Calculated properties

| crystal | symmetry | system | method | remark | result |
|---|---|---|---|---|---|
| BiSF | P3m1 | nanosheet, 2 layers | HSE12 | doubtful | electron affinity 5.75 eV |
| Ga₃AlPSb₃ | Amm2 | Se_Sb defect (next to 4 Ga), 1 in 12 | r2SCAN | doubtful | substitution energy -0.20 eV |
| B₅P₂AsSb₂(100) surface | C2 | 15.3 Å film | PBEsol | - | electron affinity 4.48 eV |
| Zr₂PtNi₂(100) surface | P4/mbm | 10.3 Å film | r2SCAN | - | surface energy 2.19 J/m² |
| Ba₂AuO₂Cl | R-3m | Se_Cl defect, 1 in 7 | PBEsol | - | net spin moment of the cell 1 μB; largest spin moment on one atom 0.092 μB |
| AlSnS₂ | R-3m | - | PBEsol | without LO-TO splitting | highest zone-center phonon frequency 427 cm⁻¹ |
| ZrAg₂In(110) surface | P4mm | 4.5 Å film | r2SCAN+D3(BJ)-ATM | - | surface energy 1.29 J/m² |
| SrZnGa(100) surface | Imm2 | 4.6 Å film | r2SCAN | - | mean distance to the nearest neighbour 2.777 Å; distance between the film's outermost nuclei 2.875 Å; shortest distance between two atoms 2.542 Å |
| CdZn₃S₃Se | P3m1 | neutral V_Zn defect (site 5 of 6), 48-atom cell, from the pure elements | r2SCAN | - | formation energy 4.21 eV |
| hcp copper | P6₃/mmc | - | r2SCAN | - | density of states within about 0.4 eV of the Fermi level 0.318 states/eV per atom |
| Mg₂ScPd | Cmcm | Ta_Sc defect, 1 in 6 | optB86b-vdW | doubtful: it includes the strain energy of another functional's geometry | substitution energy 2.15 eV |
| Mg₃GaAlN₄ | Cc | In_Al defect, 1 in 4 | r2SCAN | - | computed widest gap near the Fermi level 2.216 eV; computed gap between filled and empty levels 2.216 eV |
| Pt₃Cu₂(10-10) surface | P-3m1 | 4.7 Å film | HISS | - | work function 5.32 eV |
| SmScSi | I4/mmm | - | HSE06 | - | computed band gap 0.00 eV |
| Ru₂Co | P-3m1 | Fe_Ru defect, 1 in 18 | PBEsol+DMFT | - | largest lasting moment of a d shell in the paramagnet 1.802 μB; largest instantaneous moment of a d shell 2.416 μB |
| KZnP(11-20) surface | P6₃/mmc | 4.0 Å film | PBEsol+D3(BJ) | - | electron affinity 1.49 eV |
| KZrSe₂F | P2₁/m | S_Se defect (5-fold site), 1 in 16 | LDA | doubtful: it includes the strain energy of another functional's geometry | substitution energy -0.58 eV |
| Ni₂AuSn(101) surface | I4/mmm | 4.4 Å film | PET-OMat-S (machine-learned potential) | - | surface energy 0.92 J/m² |
| Ir₂NiCu₂Al₅(010) surface | Amm2 | 4.2 Å film | HSE06 | - | density of states within about 0.2 eV of the Fermi level 0.350 states/eV per atom |
| Sc2S3 | Fddd | Li substituting for Sc (site 1 of 2), 1 in 16 | r2SCAN | - | lattice constant a 7.393 Å; lattice constant b 10.39 Å; lattice constant c 22.15 Å; mean distance from the doped site to its 6 nearest neighbours 2.615 Å; change in volume per atom -0.404 % |
| AuCu₂Zn | Pmmm | Ag_Cu defect, 1 in 16 | PBEsol | - | density of states within about 0.4 eV of the Fermi level 0.285 states/eV per atom |
| ScPd₁₄Au | P4/mmm | neutral V_Pd defect (site 2 of 5), 32-atom cell | r2SCAN | - | density of states within about 0.4 eV of the Fermi level 1.215 states/eV per atom |
| Hf₂WTiO₈ | Imm2 | - | BLYP | doubtful: it includes the strain energy of another functional's geometry | formation energy -3.09 eV per atom |
| Tl₃TeO₃F₃ | R3 | Cd_Tl defect (next to 3 F and 3 O), 1 in 9 | SevenNet-0 (machine-learned potential) | - | substitution energy -0.27 eV |
| OsRuP₄(110) surface | P2/m | 12.6 Å film | r2SCAN+rVV10 | doubtful: it includes the strain energy of another functional's geometry | surface energy 1.97 J/m² |
| HfTi2VSe8 | - | sheet | r2SCAN | - | lattice constant a 6.197 Å; lattice constant b 7.163 Å; height between the outermost atoms 3.101 Å |
| Sc₄Rh₅In(110) surface | P4/mmm | 9.1 Å film | vdW-DF | doubtful: it includes the strain energy of another functional's geometry | surface energy 1.44 J/m² |
| RuBiAs(001) surface | P2₁/c | 9.0 Å film | r2SCAN | - | mean distance to the nearest neighbour 2.474 Å; distance between the film's outermost nuclei 7.053 Å; shortest distance between two atoms 2.312 Å |
| Nb₃TeCl₇ | P-3m1 | nanosheet, 1 layer | r2SCAN+D3(BJ) | - | cleavage energy 0.26 J/m² |
| Ti3Pt2PdZn2Al | Amm2 | (010) surface, 6.4 Å film | r2SCAN | - | mean distance to the nearest neighbour 2.592 Å; distance between the film's outermost nuclei 4.621 Å; shortest distance between two atoms 2.497 Å |
| GeSi₄(001) surface | I4₁/amd | 13.7 Å film, hydrogen-capped | LAK | - | computed smallest direct gap 1.440 eV |
| LaZnAl | Imm2 | neutral Zn_La defect (site 1 of 2), 24-atom cell | LDA | doubtful: the average over energy may be far from the value at the Fermi level itself, and can even change the other way | density of states within about 0.4 eV of the Fermi level 0.554 states/eV per atom |